First-principles data

According to r2SCAN+rVV10, the reaction PH2* → PH* + H* (decomposition of an adsorbed fragment; the group's H moves to a surface Si atom that is three or more bonds from its site, and its P atom bonds to a surface Si atom that is bonded to its site) at neighbouring atoms of two dimers in one row (Si-PH2 and Si-H) on Si(001)-(2×1) with no spectator adsorbates around the reaction site (lateral cell area of 2.36 nm²) (remark: a state with two lone dangling bonds may have a lower, spin-polarized form; the reference surface isn't in its lowest form) has a H-Si bond length of the newly formed bond in the product of 1.49 angstrom and a P-Si bond length of the newly formed bond in the product of 2.28 angstrom.